Calculations on PtCuGaAl (F-43m, #216) with PET-OMat-S (machine-learned potential) (remark: without LO-TO splitting) yield a top zone-centre optical mode of 239 cm⁻¹.